Computed values

Calculations on Au1 Pt2 Ti1 (space group Pmmn) with r2SCAN yield an interband ε2 (0.5 eV) of 27, an interband ε2 (0.75 eV) of 29, an interband ε2 (1 eV) of 28, an interband ε2 (1.25 eV) of 28, an interband ε2 (1.5 eV) of 30 and an interband ε2 (2 eV) of 31.
With r2SCAN, we obtain for Al6 Ga3 Zn2 (space group R-3m) an interband ε2 (3 eV) of 6.3 and an interband ε2 (5 eV) of 1.2.